Relaxed structures from a DFT study of these cases:
- an S vacancy with added F near the interface of h-BN on monolayer MoS2
- an S vacancy near the interface of h-BN on monolayer MoS2

They can include metastable forms and reference structures, such as a clean host or a free molecule. Learned potentials proposed many of the starting structures, and made any amorphous part.

A periodic cell (B126FMo26N126S51, charge +1), relaxed in r2SCAN+rVV10:
330
Lattice="11.4384 0 0 0 19.8119 0 0 0 16.3476" pbc="T T T"
S 2.732 0.468 1.506
S 11.1 1.254 1.483
S 8.015 1.988 1.502
S 4.935 2.769 1.516
S 1.843 3.557 1.505
S 10.249 4.309 1.504
S 7.15 5.06 1.518
S 4.062 5.829 1.527
S 0.99 6.597 1.533
S 9.356 7.352 1.532
S 6.273 8.114 1.533
S 3.192 8.879 1.537
S 0.114 9.641 1.538
S 8.473 10.402 1.538
S 5.394 11.165 1.539
S 2.316 11.928 1.54
S 10.672 12.692 1.537
S 7.59 13.455 1.537
S 4.514 14.214 1.539
S 1.437 14.98 1.536
S 9.789 15.746 1.526
S 6.705 16.503 1.533
S 3.63 17.256 1.535
S 0.57 18.031 1.509
S 8.885 18.799 1.507
S 5.813 19.534 1.528
Mo 9.349 0.75 3.039
Mo 0.1 3.022 3.039
Mo 0.974 19.807 3.042
Mo 6.259 1.501 3.079
Mo 3.155 2.261 3.058
Mo 8.482 3.771 3.055
Mo 5.383 4.546 3.074
Mo 2.301 5.314 3.086
Mo 10.671 6.073 3.087
Mo 7.595 6.834 3.082
Mo 4.511 7.601 3.088
Mo 1.432 8.368 3.093
Mo 9.793 9.127 3.092
Mo 6.714 9.891 3.092
Mo 3.635 10.656 3.095
Mo 0.553 11.421 3.095
Mo 8.912 12.185 3.093
Mo 5.834 12.946 3.095
Mo 2.754 13.71 3.096
Mo 11.112 14.479 3.088
Mo 8.03 15.241 3.088
Mo 4.951 15.995 3.095
Mo 1.868 16.763 3.092
Mo 10.231 17.545 3.063
Mo 7.144 18.282 3.089
Mo 4.055 19.037 3.09
F 11.098 1.257 4.282
S 2.699 0.5 4.621
S 8.052 1.999 4.614
S 4.921 2.768 4.623
S 1.829 3.514 4.618
S 10.239 4.261 4.617
S 7.16 5.039 4.622
S 4.069 5.817 4.637
S 0.989 6.586 4.645
S 9.351 7.342 4.643
S 6.276 8.105 4.642
S 3.195 8.873 4.648
S 0.112 9.638 4.65
S 8.473 10.401 4.648
S 5.396 11.163 4.65
S 10.671 12.698 4.647
S 7.594 13.46 4.647
S 1.43 14.985 4.649
S 9.794 15.769 4.634
S 6.713 16.507 4.648
S 0.539 18.068 4.623
S 8.927 18.82 4.621
S 5.816 19.546 4.643
S 2.315 11.927 4.651
S 4.514 14.215 4.652
S 3.627 17.263 4.651
N 8.405 0.153 7.93
B 2.143 0.624 7.926
B 11.129 1.096 7.893
N 1.053 1.568 7.897
B 8.677 1.569 7.941
N 10.039 2.04 7.899
B 1.326 2.983 7.93
B 10.312 3.455 7.922
N 0.236 3.926 7.917
B 0.508 5.342 7.931
B 9.494 5.814 7.948
N 10.857 6.285 7.919
B 11.129 7.701 7.935
N 1.053 8.172 7.939
N 10.04 8.644 7.947
N 5.137 16.19 7.931
B 7.861 17.133 7.944
B 5.41 17.605 7.929
N 9.223 17.605 7.943
B 2.959 18.076 7.941
N 6.772 18.078 7.924
B 0.507 18.548 7.931
N 4.321 18.55 7.93
N 1.87 19.02 7.923
B 9.495 19.02 7.923
B 7.044 19.493 7.946
N 10.857 19.492 7.899
B 4.593 0.153 7.959
N 5.955 0.625 7.974
N 3.504 1.096 7.96
B 6.227 2.04 8.008
B 3.777 2.511 7.996
N 7.588 2.512 7.99
N 5.138 2.983 8.035
N 2.688 3.454 7.975
B 7.86 3.927 7.997
B 5.41 4.398 8.041
N 9.222 4.398 7.951
B 2.96 4.87 7.991
N 6.771 4.869 8.032
N 4.321 5.34 8.028
N 1.871 5.812 7.952
B 7.043 6.285 8.005
B 4.593 6.756 8.006
N 8.405 6.756 7.967
B 2.143 7.229 7.956
N 5.954 7.227 8.001
N 3.504 7.699 7.974
B 8.678 8.172 7.96
B 6.227 8.643 7.975
B 3.776 9.115 7.97
N 7.589 9.115 7.964
B 1.325 9.588 7.975
N 5.138 9.587 7.963
N 2.687 10.06 7.976
B 10.313 10.06 7.988
N 0.236 10.532 8.005
B 7.862 10.531 7.979
B 5.41 11.002 7.967
N 9.224 11.003 8.005
B 2.958 11.475 7.999
N 6.773 11.474 7.971
B 0.508 11.946 8.044
N 4.32 11.946 7.977
N 1.869 12.418 8.039
B 9.496 12.417 8.036
B 7.045 12.889 7.985
B 4.593 13.361 7.979
N 8.407 13.36 8.017
B 2.141 13.832 8.034
N 5.955 13.832 7.963
N 3.502 14.304 7.993
N 1.052 14.776 8.049
B 8.679 14.774 8.008
B 6.227 15.246 7.952
N 10.04 15.247 8.03
B 3.775 15.718 7.966
N 7.59 15.718 7.96
B 1.324 16.189 8.002
N 2.685 16.662 7.966
B 10.312 16.66 7.986
N 0.235 17.133 7.973
N 10.857 12.889 8.067
B 11.129 14.303 8.058
N 4.593 0.152 11.237
B 8.406 0.152 11.232
N 2.142 0.624 11.231
B 5.955 0.624 11.236
B 3.504 1.096 11.234
N 11.129 1.096 11.225
B 1.053 1.568 11.228
N 8.679 1.567 11.229
N 6.227 2.039 11.235
B 10.04 2.039 11.227
N 3.776 2.511 11.235
B 7.589 2.511 11.233
N 1.325 2.983 11.231
B 5.138 2.983 11.237
B 2.687 3.454 11.236
N 10.312 3.454 11.231
B 0.236 3.926 11.234
N 7.862 3.926 11.237
N 5.41 4.398 11.242
B 9.223 4.398 11.237
N 2.959 4.869 11.243
B 6.772 4.87 11.243
N 0.508 5.341 11.242
B 4.321 5.341 11.246
B 1.87 5.813 11.246
N 9.495 5.813 11.244
N 7.044 6.285 11.25
B 10.857 6.285 11.247
B 2.687 16.662 11.25
N 10.312 16.663 11.247
B 0.236 17.134 11.244
N 7.861 17.134 11.247
N 5.41 17.606 11.248
B 9.223 17.605 11.242
N 2.959 18.078 11.243
B 6.772 18.077 11.244
N 0.508 18.549 11.235
B 4.321 18.549 11.242
B 1.87 19.021 11.236
N 9.495 19.021 11.233
N 7.045 19.492 11.237
B 10.857 19.492 11.231
N 4.593 6.756 11.253
B 8.406 6.757 11.251
N 2.142 7.228 11.255
B 5.955 7.228 11.255
B 3.504 7.7 11.257
N 11.129 7.7 11.255
B 1.053 8.171 11.258
N 8.678 8.171 11.258
N 6.227 8.643 11.261
B 10.04 8.643 11.259
N 3.776 9.115 11.263
B 7.589 9.115 11.261
N 1.325 9.586 11.263
B 5.138 9.587 11.264
B 2.687 10.058 11.265
N 10.312 10.058 11.264
B 0.236 10.53 11.264
N 7.861 10.53 11.265
N 5.41 11.002 11.266
B 9.223 11.002 11.265
N 2.959 11.473 11.266
B 6.772 11.473 11.266
N 0.508 11.945 11.265
B 4.321 11.945 11.266
B 1.87 12.417 11.265
N 9.495 12.417 11.264
N 7.044 12.889 11.265
B 10.857 12.888 11.263
N 4.593 13.36 11.265
B 8.406 13.36 11.262
N 2.142 13.832 11.262
B 5.955 13.832 11.263
B 3.504 14.303 11.261
N 11.129 14.304 11.259
B 1.053 14.775 11.258
N 8.678 14.776 11.258
N 6.227 15.247 11.258
B 10.04 15.247 11.255
N 3.776 15.719 11.256
B 7.589 15.719 11.255
N 1.325 16.191 11.251
B 5.138 16.19 11.254
N 5.138 2.983 14.442
B 5.41 4.399 14.446
B 4.593 0.153 14.523
N 8.405 0.154 14.53
B 2.142 0.625 14.526
N 5.955 0.626 14.507
N 3.504 1.097 14.506
B 11.129 1.097 14.533
N 1.053 1.568 14.533
B 8.677 1.569 14.504
B 6.227 2.041 14.464
N 10.039 2.04 14.525
B 3.777 2.512 14.473
N 7.588 2.512 14.469
B 1.326 2.983 14.52
N 2.687 3.454 14.492
B 10.311 3.456 14.526
N 0.235 3.926 14.543
B 7.86 3.928 14.472
N 9.221 4.399 14.515
B 2.96 4.87 14.497
N 6.771 4.87 14.455
N 4.321 5.341 14.47
N 1.87 5.812 14.546
B 9.494 5.814 14.542
B 7.043 6.285 14.497
B 4.593 6.756 14.506
N 8.405 6.756 14.538
N 5.954 7.228 14.514
N 3.504 7.699 14.547
B 6.227 8.643 14.549
B 10.313 10.06 14.54
N 0.236 10.532 14.526
N 9.224 11.003 14.526
B 2.958 11.475 14.535
B 0.508 11.947 14.487
N 1.869 12.418 14.494
B 9.496 12.418 14.493
B 7.045 12.889 14.546
N 10.857 12.889 14.461
N 8.407 13.361 14.51
B 2.141 13.832 14.494
N 3.502 14.304 14.535
B 11.129 14.303 14.46
N 1.052 14.776 14.469
B 8.679 14.775 14.508
N 10.04 15.247 14.477
B 1.324 16.19 14.501
N 2.685 16.662 14.54
B 10.312 16.661 14.503
N 0.235 17.134 14.508
N 9.223 17.605 14.537
B 2.958 18.077 14.548
B 0.507 18.548 14.53
N 1.869 19.021 14.542
B 9.494 19.021 14.535
B 7.043 19.494 14.534
N 10.856 19.493 14.541
B 0.508 5.342 14.556
N 10.856 6.285 14.578
B 2.142 7.229 14.558
B 11.129 7.701 14.579
N 1.053 8.172 14.581
B 8.678 8.172 14.558
N 10.04 8.644 14.574
B 3.776 9.116 14.558
N 7.589 9.115 14.562
B 1.325 9.588 14.553
N 5.138 9.587 14.568
N 2.686 10.06 14.555
B 7.862 10.531 14.551
B 5.41 11.003 14.566
N 6.772 11.474 14.562
N 4.32 11.946 14.558
B 4.592 13.361 14.553
N 5.955 13.832 14.567
B 6.227 15.247 14.569
B 3.775 15.719 14.552
N 7.59 15.719 14.553
N 5.137 16.191 14.585
B 7.861 17.134 14.553
B 5.41 17.606 14.575
N 6.772 18.078 14.572
N 4.32 18.55 14.564

A periodic cell (B126FMo26N126S51, charge -1), relaxed in r2SCAN+rVV10:
330
Lattice="11.4384 0 0 0 19.8119 0 0 0 16.3476" pbc="T T T"
S 7.599 2.451 1.421
S 8.502 19.121 1.427
S 5.433 0.124 1.49
S 2.344 0.885 1.525
S 10.738 1.656 1.503
S 4.551 3.194 1.491
S 1.467 3.945 1.533
S 9.903 4.68 1.54
S 6.778 5.478 1.511
S 3.689 6.236 1.523
S 0.61 6.985 1.547
S 5.896 8.512 1.54
S 2.806 9.274 1.548
S 8.093 10.787 1.55
S 5.009 11.555 1.548
S 10.288 13.082 1.547
S 7.207 13.834 1.538
S 4.124 14.605 1.544
S 9.412 16.123 1.52
S 6.314 16.871 1.511
S 3.24 17.654 1.533
S 0.195 18.464 1.542
S 8.989 7.731 1.552
S 11.168 10.031 1.553
S 1.925 12.327 1.553
S 1.049 15.393 1.551
Mo 8.911 1.131 2.87
Mo 5.886 1.918 3.025
Mo 8.095 4.172 3.04
Mo 9.838 17.93 3.046
Mo 6.77 18.665 3.033
Mo 0.599 0.444 3.103
Mo 2.817 2.675 3.064
Mo 11.191 3.374 3.104
Mo 5.014 4.955 3.063
Mo 1.943 5.723 3.09
Mo 10.308 6.452 3.11
Mo 7.215 7.233 3.089
Mo 4.135 8.001 3.093
Mo 1.05 8.759 3.106
Mo 9.412 9.516 3.106
Mo 6.331 10.285 3.101
Mo 3.248 11.052 3.105
Mo 0.166 11.814 3.107
Mo 8.528 12.573 3.1
Mo 5.449 13.337 3.099
Mo 2.365 14.11 3.104
Mo 10.723 14.87 3.094
Mo 7.647 15.625 3.076
Mo 4.568 16.389 3.088
Mo 1.488 17.179 3.104
Mo 3.697 19.437 3.068
S 5.474 0.143 4.594
S 2.39 0.901 4.623
F 11.18 1.78 4.553
S 7.721 2.366 4.553
S 4.589 3.173 4.613
S 1.51 3.935 4.631
S 9.845 4.629 4.639
S 6.785 5.433 4.615
S 3.709 6.214 4.639
S 7.211 13.857 4.646
S 9.403 16.166 4.623
S 6.343 16.915 4.626
S 3.258 17.677 4.644
S 0.13 18.474 4.637
S 8.565 19.264 4.558
S 0.623 6.972 4.66
S 8.974 7.725 4.653
S 5.896 8.498 4.65
S 2.815 9.265 4.656
S 11.167 10.03 4.661
S 8.09 10.791 4.656
S 5.013 11.558 4.657
S 1.927 12.329 4.66
S 10.282 13.094 4.655
S 4.133 14.619 4.652
S 1.041 15.396 4.652
B 2.258 0.503 7.926
N 3.621 0.974 7.948
B 11.245 0.975 7.932
N 1.168 1.446 7.928
B 1.44 2.861 7.926
N 2.803 3.332 7.932
N 0.35 3.805 7.942
B 3.075 4.747 7.933
B 0.623 5.219 7.938
N 1.986 5.692 7.926
B 8.794 14.653 7.945
N 7.705 15.597 7.928
B 10.428 16.541 7.944
B 7.977 17.013 7.934
B 5.527 17.485 7.947
N 9.339 17.485 7.938
B 3.075 17.956 7.941
B 0.623 18.428 7.933
N 4.437 18.427 7.948
N 1.986 18.899 7.926
N 10.973 19.372 7.944
B 4.711 0.031 7.959
N 8.522 0.032 7.986
N 6.072 0.503 7.995
B 8.794 1.446 7.986
B 6.345 1.917 8.007
N 10.155 1.918 7.954
B 3.893 2.389 7.955
N 7.705 2.389 8.025
N 5.255 2.86 7.998
B 10.427 3.332 7.962
B 7.977 3.803 8.014
B 5.527 4.275 7.987
N 9.338 4.276 8.002
N 6.888 4.747 8.011
N 4.437 5.219 7.957
B 9.61 5.689 7.977
B 7.16 6.161 7.983
N 10.972 6.163 7.955
B 4.709 6.634 7.958
N 8.521 6.634 7.979
B 2.258 7.107 7.953
N 6.07 7.106 7.968
N 3.62 7.579 7.965
B 11.245 7.578 7.966
B 8.794 8.049 7.966
N 1.169 8.051 7.979
B 6.342 8.521 7.97
N 10.156 8.522 7.976
B 3.891 8.994 8.001
N 7.704 8.993 7.964
B 1.441 9.466 8.025
N 5.253 9.466 7.997
N 2.803 9.938 8.047
B 10.429 9.937 8
N 0.352 10.409 8.044
B 7.977 10.409 7.972
B 5.525 10.881 8.009
N 9.339 10.88 7.99
N 6.887 11.352 7.984
B 9.612 12.295 7.993
B 7.159 12.767 7.972
N 10.973 12.766 8.033
B 4.708 13.239 8.026
N 8.522 13.238 7.963
N 6.069 13.71 7.981
N 3.618 14.182 8.041
B 11.246 14.181 8.008
N 1.168 14.653 8.031
B 6.342 15.125 7.951
N 10.156 15.124 7.96
B 3.891 15.597 7.988
B 1.44 16.068 7.981
N 5.253 16.068 7.957
N 2.802 16.54 7.972
N 0.351 17.012 7.951
N 6.888 17.956 7.952
B 9.611 18.901 7.951
B 7.161 19.372 7.976
B 3.074 11.352 8.068
B 0.624 11.823 8.06
N 4.436 11.824 8.053
N 1.985 12.295 8.09
B 2.257 13.71 8.058
N 4.707 0.029 11.229
B 8.52 0.03 11.221
N 2.256 0.501 11.228
B 6.069 0.501 11.225
B 3.618 0.973 11.228
N 11.244 0.973 11.221
B 1.167 1.444 11.225
N 8.793 1.444 11.218
N 6.341 1.916 11.224
B 10.154 1.916 11.221
N 3.89 2.388 11.23
B 7.703 2.388 11.223
N 1.439 2.86 11.23
B 5.252 2.86 11.23
B 2.801 3.331 11.234
N 10.427 3.332 11.227
B 0.35 3.803 11.233
N 7.976 3.803 11.23
N 5.524 4.275 11.238
B 9.337 4.275 11.233
N 3.073 4.747 11.243
B 6.886 4.746 11.239
N 0.622 5.218 11.244
B 4.435 5.218 11.245
B 1.984 5.69 11.249
N 9.61 5.69 11.245
N 7.159 6.162 11.25
B 10.971 6.162 11.25
B 5.252 16.068 11.25
B 2.801 16.54 11.249
N 10.427 16.539 11.244
B 0.35 17.011 11.243
N 7.976 17.011 11.239
N 5.524 17.483 11.24
B 9.337 17.483 11.236
N 3.073 17.955 11.239
B 6.886 17.955 11.234
N 0.622 18.426 11.233
B 4.435 18.427 11.235
B 1.984 18.898 11.233
N 9.61 18.898 11.225
N 7.159 19.369 11.225
B 10.971 19.37 11.225
N 4.707 6.633 11.255
B 8.52 6.633 11.253
N 2.256 7.105 11.259
B 6.069 7.105 11.257
B 3.618 7.577 11.261
N 11.244 7.577 11.261
B 1.167 8.049 11.264
N 8.793 8.049 11.263
N 6.342 8.52 11.265
B 10.154 8.52 11.265
N 3.891 8.992 11.268
B 7.703 8.992 11.267
N 1.439 9.463 11.27
B 5.252 9.463 11.269
B 2.801 9.935 11.27
N 10.427 9.935 11.271
B 0.35 10.407 11.271
N 7.976 10.407 11.27
N 5.525 10.879 11.271
B 9.337 10.879 11.27
N 3.074 11.351 11.272
B 6.886 11.351 11.27
N 0.622 11.822 11.271
B 4.435 11.822 11.27
B 1.984 12.294 11.27
N 9.609 12.294 11.269
N 7.159 12.766 11.267
B 10.971 12.766 11.268
N 4.708 13.238 11.267
B 8.52 13.238 11.264
N 2.257 13.709 11.266
B 6.069 13.709 11.263
B 3.618 14.181 11.263
N 11.244 14.181 11.262
B 1.167 14.653 11.26
N 8.793 14.653 11.257
N 6.342 15.124 11.255
B 10.154 15.125 11.255
N 3.891 15.596 11.255
B 7.703 15.596 11.25
N 1.439 16.068 11.252
N 8.519 0.028 14.44
B 8.791 1.443 14.422
B 6.341 1.914 14.432
N 10.152 1.915 14.445
N 7.702 2.386 14.395
B 7.974 3.8 14.44
B 4.708 0.028 14.503
B 2.255 0.5 14.532
N 6.069 0.499 14.451
N 3.618 0.971 14.514
B 11.241 0.972 14.493
N 1.165 1.443 14.516
B 3.89 2.385 14.509
B 1.437 2.857 14.531
N 5.252 2.857 14.463
N 2.8 3.328 14.539
B 10.424 3.329 14.478
N 0.347 3.8 14.522
B 5.524 4.271 14.491
N 9.335 4.272 14.467
N 6.885 4.743 14.469
N 4.434 5.215 14.54
B 9.607 5.686 14.522
B 7.157 6.157 14.523
N 8.518 6.63 14.537
N 6.068 7.102 14.55
B 3.889 8.99 14.534
B 1.438 9.462 14.517
N 5.25 9.462 14.542
N 2.8 9.934 14.496
B 10.426 9.933 14.544
N 0.349 10.405 14.503
B 5.522 10.877 14.534
B 3.071 11.349 14.477
B 0.622 11.82 14.485
N 4.433 11.821 14.491
N 1.982 12.292 14.456
B 9.609 12.292 14.546
N 10.971 12.763 14.505
B 4.705 13.236 14.508
B 2.254 13.706 14.476
N 6.066 13.707 14.546
N 3.615 14.178 14.488
B 11.243 14.178 14.516
N 1.165 14.649 14.494
N 10.153 15.121 14.547
B 3.888 15.593 14.523
B 1.437 16.065 14.525
N 5.25 16.066 14.543
N 2.799 16.537 14.529
B 10.425 16.538 14.545
N 0.348 17.009 14.54
B 7.974 17.011 14.545
B 5.523 17.482 14.535
N 9.336 17.482 14.531
B 3.072 17.953 14.542
N 6.885 17.954 14.518
B 0.62 18.425 14.538
N 4.434 18.424 14.529
N 1.982 18.896 14.543
B 9.608 18.897 14.495
B 7.158 19.369 14.469
N 10.969 19.369 14.505
B 3.072 4.743 14.557
B 0.62 5.215 14.555
N 1.982 5.687 14.576
N 10.969 6.159 14.553
B 4.706 6.63 14.554
B 2.255 7.103 14.567
N 3.617 7.575 14.559
B 11.242 7.574 14.561
N 1.166 8.047 14.553
B 8.791 8.045 14.566
B 6.339 8.518 14.563
N 10.153 8.518 14.561
N 7.702 8.989 14.574
B 7.974 10.405 14.57
N 9.337 10.876 14.555
N 6.884 11.349 14.559
B 7.156 12.764 14.562
N 8.519 13.235 14.567
B 8.791 14.651 14.567
B 6.339 15.123 14.558
N 7.702 15.594 14.573

A periodic cell (B126FMo26N126S51, net moment 1 μB), relaxed in r2SCAN+rVV10:
330
Lattice="11.4384 0 0 0 19.8119 0 0 0 16.3476" pbc="T T T"
S 1.628 0.736 1.545
S 10.012 1.535 1.529
S 6.94 2.251 1.539
S 3.866 3.033 1.536
S 0.83 3.837 1.46
S 9.106 4.621 1.456
S 6.055 5.331 1.521
S 2.996 6.108 1.516
S 11.342 6.877 1.512
S 8.25 7.642 1.514
S 5.179 8.39 1.526
S 2.102 9.155 1.527
S 10.455 9.919 1.528
S 7.375 10.678 1.532
S 4.295 11.44 1.535
S 1.214 12.204 1.537
S 9.574 12.965 1.536
S 6.493 13.728 1.54
S 3.411 14.492 1.545
S 0.334 15.253 1.542
S 8.692 16.014 1.536
S 5.607 16.777 1.548
S 10.904 18.304 1.537
S 7.796 19.073 1.539
S 4.718 0 1.558
S 2.529 17.535 1.554
Mo 10.475 3.381 2.939
Mo 11.302 0.255 3.093
Mo 8.271 1.006 3.092
Mo 5.182 1.775 3.107
Mo 2.082 2.535 3.075
Mo 7.386 4.054 3.066
Mo 4.298 4.828 3.079
Mo 1.23 5.595 3.057
Mo 9.57 6.361 3.055
Mo 6.5 7.115 3.075
Mo 3.422 7.879 3.08
Mo 0.34 8.645 3.077
Mo 8.695 9.405 3.082
Mo 5.616 10.165 3.087
Mo 2.536 10.929 3.089
Mo 10.893 11.692 3.089
Mo 7.814 12.454 3.091
Mo 4.733 13.216 3.096
Mo 1.651 13.979 3.097
Mo 10.012 14.743 3.094
Mo 6.933 15.506 3.097
Mo 3.85 16.265 3.107
Mo 0.768 17.024 3.106
Mo 9.132 17.798 3.086
Mo 6.046 18.548 3.108
Mo 2.955 19.309 3.117
F 9.943 1.262 4.413
S 1.607 0.784 4.649
S 6.973 2.289 4.642
S 3.844 3.052 4.637
S 0.729 3.794 4.593
S 9.167 4.535 4.59
S 6.068 5.327 4.625
S 2.977 6.096 4.632
S 11.336 6.856 4.615
S 8.26 7.616 4.63
S 5.182 8.379 4.637
S 2.097 9.145 4.638
S 10.456 9.907 4.638
S 7.377 10.668 4.643
S 4.295 11.43 4.647
S 1.212 12.194 4.647
S 9.574 12.96 4.647
S 8.696 16.02 4.647
S 10.881 18.303 4.65
S 7.818 19.063 4.649
S 4.725 0.007 4.666
S 6.496 13.722 4.65
S 3.41 14.481 4.656
S 0.328 15.244 4.655
S 5.613 16.769 4.66
S 2.525 17.529 4.667
N 6.293 0.539 7.949
N 5.476 2.898 7.95
B 5.748 4.313 7.945
N 4.658 5.256 7.94
B 7.383 6.199 7.946
B 4.931 6.672 7.93
N 6.293 7.143 7.924
N 3.841 7.615 7.938
B 6.565 8.559 7.946
B 10.65 16.577 7.945
N 0.574 17.049 7.939
N 9.56 17.521 7.944
B 9.834 18.937 7.948
B 4.931 0.067 7.96
N 8.744 0.068 7.953
B 2.479 0.54 7.977
B 0.029 1.012 7.975
N 3.841 1.012 7.967
N 1.391 1.484 8
B 9.017 1.483 7.962
B 6.566 1.955 7.954
N 10.379 1.955 7.971
B 4.113 2.427 7.969
N 7.928 2.426 7.971
B 1.662 2.899 8.013
N 3.024 3.37 7.995
B 10.651 3.37 8.009
N 0.573 3.841 8.034
B 8.201 3.841 7.979
N 9.562 4.312 8.012
B 3.296 4.785 7.977
N 7.111 4.784 7.953
B 0.845 5.256 8.018
N 2.207 5.728 7.994
B 9.834 5.727 8.001
N 11.194 6.199 8.011
N 8.744 6.671 7.969
B 2.479 7.143 7.964
B 0.028 7.614 7.977
N 1.39 8.086 7.964
B 9.016 8.086 7.958
N 10.378 8.558 7.96
B 4.114 9.031 7.957
N 7.927 9.031 7.954
B 1.663 9.502 7.96
N 5.476 9.503 7.967
N 3.025 9.974 7.973
B 10.65 9.973 7.956
N 0.574 10.445 7.955
B 8.198 10.446 7.981
B 5.748 10.918 8.016
N 9.56 10.918 7.969
B 3.298 11.389 8.01
N 7.11 11.39 8.024
B 0.847 11.86 7.972
N 4.659 11.861 8.048
N 2.209 12.332 8.005
B 9.832 12.333 7.982
B 7.381 12.804 8.044
N 11.195 12.804 7.968
N 8.743 13.276 8.015
B 2.481 13.747 8.018
B 0.029 14.218 7.968
N 1.391 14.69 7.981
B 9.015 14.69 7.998
N 10.377 15.162 7.96
B 4.114 15.633 8.038
N 7.926 15.634 8.015
B 1.664 16.105 7.972
N 5.475 16.105 8.044
N 3.025 16.576 7.997
B 8.198 17.048 7.977
B 5.748 17.519 7.999
B 3.297 17.992 7.977
N 7.109 17.992 7.975
B 0.846 18.465 7.951
N 4.659 18.463 7.976
N 2.208 18.936 7.961
B 7.383 19.407 7.956
N 11.196 19.408 7.955
B 4.931 13.275 8.069
N 6.293 13.747 8.078
N 3.842 14.218 8.06
B 6.564 15.162 8.052
B 8.743 0.067 11.249
N 0.029 1.01 11.243
B 1.39 1.482 11.245
N 9.016 1.482 11.241
N 6.564 1.954 11.246
B 10.378 1.954 11.239
N 4.114 2.425 11.248
B 7.926 2.425 11.241
N 1.663 2.897 11.241
B 5.475 2.897 11.246
B 3.024 3.369 11.244
N 10.65 3.369 11.235
B 0.573 3.841 11.237
N 8.198 3.841 11.238
N 5.747 4.312 11.244
B 9.56 4.312 11.236
N 3.297 4.784 11.244
B 7.109 4.784 11.241
N 0.846 5.256 11.239
B 4.658 5.256 11.245
B 2.207 5.728 11.243
N 9.833 5.728 11.238
N 7.382 6.199 11.243
B 11.195 6.199 11.24
N 4.931 6.671 11.247
B 8.743 6.671 11.242
N 2.48 7.143 11.246
B 6.292 7.143 11.247
N 0.029 7.615 11.245
B 3.841 7.614 11.249
B 1.39 8.086 11.248
N 9.016 8.086 11.247
B 10.378 8.558 11.249
N 4.931 0.067 11.258
N 2.48 0.538 11.253
B 6.292 0.539 11.253
B 3.841 1.01 11.253
N 6.565 8.557 11.251
N 4.114 9.029 11.254
B 7.927 9.029 11.252
N 1.663 9.501 11.254
B 5.475 9.501 11.255
B 3.024 9.973 11.257
N 10.65 9.973 11.255
B 0.573 10.444 11.257
N 8.199 10.444 11.257
N 5.748 10.916 11.26
B 9.56 10.916 11.258
N 3.296 11.388 11.262
B 7.11 11.388 11.261
N 0.845 11.86 11.263
B 4.658 11.86 11.263
B 2.207 12.331 11.264
N 9.833 12.331 11.263
N 7.382 12.803 11.265
B 11.195 12.803 11.264
N 4.931 13.275 11.267
B 8.744 13.275 11.265
N 2.479 13.747 11.268
B 6.292 13.747 11.267
N 0.028 14.218 11.267
B 3.841 14.218 11.269
B 1.39 14.69 11.268
N 9.016 14.69 11.267
N 6.565 15.162 11.268
B 10.377 15.162 11.266
N 4.114 15.634 11.27
B 7.927 15.634 11.267
N 1.662 16.105 11.268
B 5.475 16.105 11.268
B 3.024 16.577 11.268
N 10.65 16.577 11.264
B 0.573 17.049 11.264
N 8.199 17.049 11.264
N 5.748 17.521 11.266
B 9.56 17.52 11.261
N 3.297 17.992 11.265
B 7.109 17.992 11.262
N 0.846 18.464 11.258
B 4.659 18.464 11.263
B 2.207 18.936 11.259
N 9.833 18.935 11.253
N 7.382 19.407 11.255
B 11.195 19.407 11.251
B 10.65 3.369 14.437
N 0.573 3.84 14.426
N 9.56 4.311 14.444
N 8.744 0.067 14.542
B 2.478 0.54 14.537
B 0.028 1.011 14.499
N 1.39 1.483 14.493
B 9.017 1.482 14.504
B 6.565 1.954 14.544
N 10.378 1.954 14.465
B 4.112 2.426 14.536
N 7.927 2.425 14.51
B 1.661 2.898 14.468
N 5.475 2.897 14.549
N 3.023 3.369 14.5
B 8.2 3.841 14.492
B 5.748 4.312 14.546
B 3.295 4.784 14.515
N 7.11 4.783 14.528
B 0.844 5.255 14.457
N 2.205 5.727 14.495
B 9.832 5.726 14.471
B 7.382 6.198 14.539
N 11.194 6.198 14.466
N 8.744 6.67 14.515
B 2.478 7.142 14.532
B 0.028 7.613 14.515
N 1.389 8.085 14.535
B 9.015 8.085 14.537
N 10.377 8.557 14.54
B 4.114 9.03 14.55
N 7.926 9.03 14.548
B 1.662 9.5 14.55
N 5.475 9.502 14.541
N 3.025 9.973 14.54
B 8.198 10.445 14.532
B 5.748 10.917 14.502
N 9.56 10.917 14.547
B 3.297 11.388 14.514
N 7.109 11.389 14.496
N 4.659 11.86 14.478
N 2.208 12.331 14.525
B 9.832 12.332 14.544
B 7.381 12.804 14.485
B 4.931 13.275 14.466
N 8.742 13.275 14.515
B 2.48 13.746 14.52
N 6.292 13.747 14.457
N 3.841 14.217 14.482
B 9.014 14.69 14.536
B 6.564 15.161 14.486
B 4.113 15.632 14.506
N 7.925 15.633 14.519
N 5.474 16.104 14.498
N 3.024 16.576 14.548
B 5.747 17.519 14.537
N 11.195 19.408 14.548
B 4.93 0.067 14.563
N 6.292 0.539 14.562
N 3.84 1.011 14.551
N 4.657 5.255 14.552
B 4.93 6.671 14.564
N 6.292 7.142 14.57
N 3.84 7.614 14.562
B 6.564 8.558 14.555
B 10.649 9.972 14.555
N 0.573 10.444 14.56
B 0.846 11.859 14.553
N 11.194 12.803 14.562
B 0.028 14.218 14.568
N 1.391 14.689 14.559
N 10.376 15.161 14.575
B 1.663 16.104 14.568
B 10.649 16.576 14.585
N 0.573 17.048 14.593
B 8.197 17.048 14.551
N 9.56 17.52 14.579
B 3.296 17.991 14.559
N 7.108 17.991 14.552
B 0.845 18.464 14.571
N 4.658 18.463 14.559
N 2.207 18.936 14.565
B 9.833 18.936 14.558
B 7.382 19.407 14.556
